Sr3SeS2 [P-3m1] | r2SCAN+rVV10 shifted to the HSE06 gap | absorption threshold for vertical transitions at α = 1 μm⁻¹: 3.74 eV | theoretical absorption edge offset above Eg: 0.55 eV | absorption threshold for vertical transitions at α = 10 μm⁻¹: 3.96 eV | direct absorption coefficient at 589 nm: 0.00 per μm | limiting efficiency of a 0.5-micrometre-thick solar cell based on the direct absorption spectrum: 0.3 %